dysprosium oxide (space group Ia3̄, cubic), potassium replacing dysprosium (K_{Dy}), substitutional site 8a, coordination number 6 with O ligands, mean bond length at the site 2.28 Å by HSE06 (remark: a charge may not be stable) => emission width at 300 K (electron capture at charge -1) 0.65 eV
tantalum(V) nitride (space group Cmcm, orthorhombic), interstitial iron (Feᵢ) by DD-RSH-CAM (remark: a lower state may be missing; this method missed its lab check on levels) => emission width at 300 K (electron capture at charge +3) 0.47 eV
ordered ZnSe₀.₂₅S₀.₇₅ (space group P4̄3m, cubic), barium replacing zinc (Ba_{Zn}), atomically ordered alloy by DD-RSH-CAM => emission width at 300 K (electron capture at charge +1) 0.46 eV
zinc-blende boron arsenide, lithium replacing boron (Li_{B}) by HSE06 => emission width at 300 K (electron capture at charge -1) 0.28 eV
zinc-blende ZnS (space group F-43m), Bi on S's site by HSE06 (remark: not checked against measurements) => emission width at 300 K (hole capture at charge -1) 0.35 eV
Al2SbAs (space group P-4m2), Ta on Al's site, an ordered alloy by DD-RSH-CAM => emission width at 300 K (electron capture at charge +1) 0.20 eV
ordered In₀.₂₅Al₀.₇₅P (space group P4̄3m, cubic), lead replacing indium (Pb_{In}), atomically ordered alloy by HSE06 (remark: a lower state may be missing; this method missed its lab check on levels) => emission width at 300 K (hole capture at charge 0) 0.28 eV
ordered Mg₀.₅Zn₀.₅Se (space group P4̄m2, tetragonal), chromium replacing zinc (Cr_{Zn}), atomically ordered alloy by DD-RSH-CAM (remark: this method missed its lab check on levels) => emission width at 300 K (electron capture at charge +1) 0.40 eV